Compound & Space group & System & Method & Remark & Result \\
\hline
bare Ru(0001) surface & - & reaction RuO4 → RuO4* (between the inhibitors) at a full inhibitor layer of CF3COOH (bound by CF3COOH → C2O2F3* + ½ H2; 6.3 per nm²), less one molecule per cell,, 1.57 nm² supercell, gas pressure 10 Pa & transition-state theory on r²SCAN+rVV10 & not checked against measurements; from a constrained structure, not a true saddle; the inhibitors move aside, over an unknown barrier; the top may be a constrained point on the way into the layer; with estimated vibrations & log10 of the net turnover frequency in s⁻¹ at 150 °C, neglecting competing reactions -5.0; log10 of the net turnover frequency in s⁻¹ at 250 °C, neglecting competing reactions -4.0; log10 of the net turnover frequency in s⁻¹ at 350 °C, neglecting competing reactions -3.2 \\
CsCl-type MgLu & - & - & RPBE + Boltzmann transport with electron-phonon scattering & the same calculation in r2SCAN missed its lab check & phonon-limited electrical resistivity at 295 K 20.4 uOhm cm; electron mean free path λ at 295 K, from the ρλ product and the phonon-limited resistivity 5.39 nm \\
amorphous InGaZnO_x (In/Ga/Zn molar ratio 2/1/1) & - & O atom (bonded to 3 In and 1 Zn at 2.06 to 2.22 Å), non-defective cell, melt-quench realization 7 & HSE06 on r²SCAN geometries & such values missed their lab check; a learned potential made the glass & oxygen-17 quadrupolar coupling C_Q 3.03 MHz \\
SiGe (space group F-43m) doped with 8.7×10²⁰ cm⁻³ Bi occupying 3.7% of the Si sublattice & - & ordered alloy, neutral dopants in a periodic supercell, undoped r2SCAN lattice parameters, without SOC & LAK on r²SCAN geometries & not checked against measurements & conduction valley offset ΔE$_L$ from the band edge (undoped host) 0.451 eV; change with doping in the height of the L valley above the conduction band edge -0.019 eV \\
cristobalite-like GeSe2 & I-42d & Ta on Ge's site & hybrid DFT (HSE06) & this method missed its lab check on levels & photoluminescence linewidth at 300 K for recombination of a conduction-band electron with the defect in charge state +1 0.23 eV \\
amorphous Ga$_2$O$_3$ & - & Ga atom (bonded to 5 O at 1.89 to 2.01 Å), non-defective cell, melt-quench realization 1 & r²SCAN with semicore states & such values missed their lab check; a learned potential made the glass & gallium-71 quadrupolar coupling C_Q 12.5 MHz \\
amorphous InGaZnO_x (In/Ga/Zn molar ratio 1/1/2) & - & In atom (neighbours O at 2.05, 2.09, 2.11, 2.14 and 2.20 Å; nearest metal Zn at 2.95 Å), non-defective cell, melt-quench realization 5 & HSE06 ΔSCF on r²SCAN geometries & not checked against measurements; a learned potential made the glass & ΔBE(In 3d) relative to the In mean in the defect-free film -0.01 eV \\
amorphous InGaZnO_x (In/Ga/Zn molar ratio 3/1/1) & - & O atom (bonded to 2 In and 1 Ga; to 3 In without the defect; 3.32 Å from the defect) at interstitial H (charge -1; as a hydroxyl; nearest metals Ga at 2.3 Å, In at 2.5 Å, In at 2.5 Å, In at 2.8 Å and Ga at 2.9 Å) & DFT (r2SCAN) & such values missed their lab check; a learned potential made the glass; it may ionize in a larger cell; metals trap two of the electrons, and in HSE06 such forms are almost never as stable as charge +1; includes a lasting rearrangement of the glass; the sign means little, as η is near 1 & oxygen-17 quadrupolar coupling C_Q 1.47 MHz; quadrupolar asymmetry 0.90 \\
gas-phase fragmentation pathway [AuI]⁻ → [I]⁻ + Au & - & - & ωB97M-V//ωB97X-D3(BJ) & not checked against measurements & 0 K dissociation energy 1.32 eV \\
4H-carborundum & - & titanium at the silicon position neighboring the hydrogen interstitial (Ti$_{Si}$–H$_{i}$), 4H polytype, charge -1, Cs symmetry, local vibrational mode: the 2nd highest of 3 & DFT (r2SCAN) & - & fractional contribution of the defect's hydrogen atom to the kinetic energy of the mode 0.93; vibration angle of the defect's H atom with respect to the c-axis 25 deg \\
N DB with three Ga back bonds near the Si$_3$N$_4$/Al$_{0.25}$Ga$_{0.75}$N interfaces on the polar faces & - & 1.0 Å into the Al$_{0.25}$Ga$_{0.75}$N from its (000-1) nitrogen-face interface with Si$_3$N$_4$ (interface 2) & hybrid DFT (HSE06) & one site in one model & total spin moment in charge state 0 1 μB; d(N–Ga), shortest bond of the N atom, q = 0 1.913 Å; IAO charge on the nitrogen atom (q = 0) -0.60 e; Hirshfeld spin on the main spin-bearing atom, N, q = 0 0.71 μB \\
reaction Ti(N(CH3)2)2Cl* + AlH(CH3)2Cl* → TiH(N(CH3)2)2Cl* + Al(CH3)2Cl* on Al-terminated γ-TiAl(110) & - & - & optB88-vdW//rev-vdW-DF2 & this method puts whole depositions too far uphill; a bond is so stretched that an adsorbate may be little more than its pieces & reaction energy at infinite separation of the adsorbed species -0.43 eV \\
amorphous In-Ga-Zn oxide (In:Ga:Zn = 1:3:6) & - & O atom (bonded to 1 Ga and 3 Zn; 2.99 Å from the defect) at an O vacancy (charge 0; the missing O was bonded to 1 Ga and 3 Zn; nearest metals Ga at 1.6 Å, Zn at 1.6 Å, Zn at 1.9 Å, Zn at 2.5 Å and Zn at 3.3 Å) & LAK on r²SCAN geometries & such values missed their lab check; a learned potential made the glass & oxygen-17 quadrupolar coupling C_Q 3.54 MHz \\
amorphous HfO2 with 6.7 F per nm² & - & reaction Hf* + 4 F* + 3 CH3OH(g) → Hf vacancy + HfF(OCH3)3(g) + 3 HF(g) at a top Hf atom (originally bonded to 5 F and 1 O), 1.19 nm² cell & ωB97M-V//r²SCAN+rVV10 & r2SCAN+rVV10 missed its lab check on which materials etch; one patch of a glass that a learned potential made; the surface is metastable, as it has a lower form & ΔE$_{overall}$ per atom removed 5.72 eV \\
Mg replacing Al at the 180° (21-30) DW in wurtzite-phase AlN & - & charge state -1, one defect per 81 Å² of an IDB* kinked every 2½ cells, wall step displacing the kinks, -2% biaxial strain perpendicular to the polarization & LDA on r²SCAN+rVV10 geometries & not checked against measurements; a deeper place may be missing; uncorrected for its images' field, which can attract the wall & defect–domain-wall binding energy (positive = attractive) 0.043 eV \\
alpha-quartz silicon(IV) oxide & - & carbon at the oxygen position neighboring phosphorus at the silicon position (C$_{O}$–P$_{Si}$), C1-symmetric defect with net charge +1 & HSE06 at r²SCAN's lattice & - & average P–O bond length over 3 bonds to the defect P 1.533 Å; d(C–P) at the defect 1.711 Å \\
hydrogen-terminated silicon (110) surface with one H atom on each topmost Si & - & reaction Si-H* + SiCl4 → Si-Cl* + SiHCl3, 1.25 nm² supercell, gas pressure 10 Pa & transition-state theory on ωB97M-V//r²SCAN+rVV10 & r2SCAN+rVV10 missed its lab check on sticking probabilities & Arrhenius activation energy for reaction from the adsorbed state (250 °C) 2.11 eV; base-10 logarithm of the unimolecular rate constant from the adsorbed state in s⁻¹ at 250 °C -8.5; log10(k_−1/s⁻¹) for the reverse step at 250 °C -9.4; log10 of the probability of reaction per gas-surface collision at 250 °C -21.6 \\
vacancy on the O sublattice at the 180° ferroelectric domain wall on (010) in polar orthorhombic (Pca2₁) ZrO$_2$ & - & wall without tetragonal-mode reversal or polar-layer shift, one q = 0 defect per 54 Å² of wall, located at (0.25, 0.75, 0.25) in the non-polar parent cell, 3-fold O site & r²SCAN on r²SCAN+rVV10 geometries & not checked against measurements & defect–domain-wall binding energy (positive = attractive) 0.185 eV; absolute domain-to-domain energy difference of the defect 0.001 eV \\
AlH$_2$ adsorbed on the (110) facet of Al$_3$Ti with Al as the terminating layer & - & - & RPBE//rev-vdW-DF2 & the same calculation in rev-vdW-DF2 missed its lab check & E$_f$ relative to Al(s) and H$_2$(g) -0.16 eV \\
clean GaN(10-10) & - & band of the Ga-O stretch of OH bonded to Ga (one mode per cell) at the reacting site after the step H2O(g) → OH* + H* (at two bonded surface atoms (bare Ga and bare N)), 1.3 nm² per periodic cell & DFT-PBEsol & not checked against measurements; the product may have lower forms & infrared intensity per cell for polarization perpendicular to the surface 27 km/mol \\
gas-phase oxidative addition Rh(EtCp) + SiH2Cl2 → Rh(SiH2Cl)(EtCp)Cl & - & - & ωB97M-V//ωB97X-D3(BJ) & this method missed its lab check on transition metals' reaction enthalpies & enthalpy change of the reaction at 298 K -166.3 kJ/mol; ΔG of reaction at 100 °C and 1 bar -95.5 kJ/mol; ΔG of reaction at 200 °C and 1 bar -75.6 kJ/mol; ΔG of reaction at 300 °C and 1 bar -55.7 kJ/mol; ΔG of reaction at 400 °C and 1 bar -35.9 kJ/mol \\
H–O bond scission in OH* to give H* and O* on CsCl-structured RuSi(110) with mixed Ru/Si termination & - & - & rev-vdW-DF2 & this method missed its lab check & E$_{TS}$ − E$_{IS}$, with the adsorbed reactant as initial state 1.17 eV \\
cubic Ru$_2$Mg$_3$ & #213 & r2SCAN-optimized geometry & DFT (r2SCAN) & - & average Fermi velocity 2.97 ×10⁵ m/s \\
short-circuited Pt(111)/wurtzite ZnO(0001)/Pt(111) capacitor & - & 8 cation planes thick, fcc Pt strained to fit the film, abrupt single-domain model, at the interface that the polarization points toward & r²SCAN+rVV10 & not checked against measurements & interfacial separation (outermost film cations to first electrode plane) 2.33 Å; rumpling of the electrode's first atomic plane 0.08 Å; areal charge density σ of the nearer electrode half from Bader analysis -2.49 e/nm²; ⟨q$_{Bader}$⟩ of the film's outermost O atoms -1.23 e; maximum O–cation rumpling at the film's termination (positive for O outward) -0.71 Å \\
cubic wolfram & #223 & hydrogen interstitial (H$_{i}$), competing low-energy geometry, H–W coordination number 4, d(H–nearest ideal W site) = 1.75 Å & DFT (r2SCAN) & not checked against measurements & ΔE without ZPE vs. the lowest-energy r2SCAN site (H next to 4 W) 0.09 eV \\
N_O defect in amorphous InGaZnO$_4$ with a low mass density of 5.24 g cm⁻³ & - & on a host O site, original nearest neighbours Ga (1.82 Å), Ga (1.89 Å) and Zn (2.03 Å) & DFT (r2SCAN) & a learned potential made the glass; not checked against measurements, and a related check on crystals missed; a single hole may be bound too weakly; one site in one model & (-/0) acceptor level below the conduction band 0.51 eV; acceptor ionization energy (-/0) 0.73 eV \\
HNMe2 adsorbed on bare cubic TaN(100), distorted & - & molecular adsorbate, areal density 0.65 nm⁻² & rev-vdW-DF2 & the same calculation in r2SCAN+rVV10 missed its lab check; the thin slab distorts; the surface is metastable, as it has a lower form & electronic adsorption energy ΔE$_{ads}$, exothermic negative -1.45 eV \\
Cu$_2$O(100) with bridging OH at an areal density of 5.6/nm², standing in for copper's native oxide & - & reaction [C5H7O2]* + Ru(tmm)(CO)3 → [C5H7O2]Ru(tmm)(CO)2* + CO (Ru(tmm)(CO)3 = tricarbonyl(trimethylenemethane)ruthenium) at a full inhibitor layer of acetylacetone (enol) (bound by Hacac + OH* → C5H7O2* + H2O; 2.8 per nm²), less one molecule per cell,, in-plane cell area 1.43 nm² & r²SCAN+rVV10 & an unconfirmed saddle & partial charge of the reacting O atom at the transition state from Bader analysis -1.23 e; partial charge of the reacting Ru atom at the transition state from Bader analysis 0.89 e; partial charge of the reacting C atom at the transition state from Bader analysis 1.09 e \\
an isolated pair of neutral Be and Ne atoms & - & lowest electronic state found, head-on collision, by centre-of-mass energy & scalar-relativistic Hartree-Fock & not checked against measurements & internuclear separation at closest approach for E = 1000 eV 0.1995 Å; internuclear separation at closest approach for E = 3000 eV 0.1052 Å \\
aqueous Si(OSiH$_3$)(OH)$_2$-OSiH$_3$ + F⁻ reaction (Si–O cleavage, SiO$_2$ cluster model) & - & associative pathway, 3 additional explicit waters, etchant concentration 1 mol/L & LC-ωPBE-D3(BJ)/SMD//B3LYP-D4 & this method missed its lab check & Gibbs free energy barrier at 25 °C (largest rise from the reactants or any preceding minimum) 78.0 kJ/mol; lg(k/s⁻¹) per bond from Eyring theory at 25 °C and c(etchant) = 1 mol/L -0.9 \\
Al3Sc & Pm-3m & Ta on Sc's site & DFT-PBEsol & not checked against measurements & formation energy above that of the most favorable Ta site, at the Al-rich extreme where the formation energy of a native defect falls to zero 0.00 eV; formation energy above that of the most favorable Ta site, at the Sc-rich extreme where the formation energy of a native defect falls to zero 0.73 eV; ΔE$_f$ relative to the most stable Ta site (midpoint chemical potentials) 0.00 eV \\
Σ29 (423)[11-2] symmetric tilt grain boundary in fcc Cu & - & - & DFT (r2SCAN) & this method missed its lab check & grain-boundary energy γ$_{GB}$ 0.962 J/m²; excess volume per unit area 0.26 Å \\